Computed values

As substituting for Si (site 1 of 2) in Ge2Si (space group P3m1) (under +4.5% of biaxial strain in the (0001) plane ({111} on the underlying cubic axes), 1 in 8) was studied in PBEsol, where its a-axis lattice constant equals 4.138 angstrom, its unit-cell parameter c equals 9.478 angstrom, its ⟨d⟩ from the doped site to its 4 NNs equals 2.560 angstrom and its volumetric strain based on volume per atom equals -0.208 %.